{"compound": "thermal ALD of NiSi on Ni/Si-terminated NiSi(010) (axes b < a < c) from Ni(dmap)2, then SiH3CH3", "system": "doses: 10 Pa for 2 s then 100 Pa for 10 s, with 5 s purges, dmap: 1-dimethylamino-2-propoxide", "method": "a mean-field microkinetic model on optB88-vdW//rev-vdW-DF2 (worse than guessing on published processes)", "remark": "this model missed its lab check; growth from the precursor alone may be false; the precursor already loosens a ligand as it lands; the model has no sink for the precursor's carbon, so any that stays limits growth; saturation is unsure, as dense layers rebuild the surface; self-limited growth, off the film's composition, with solid C favoured", "net Ni growth per cycle at 200 °C [atoms/nm²]": 4.9, "net Si growth per cycle at 200 °C [atoms/nm²]": 3.2}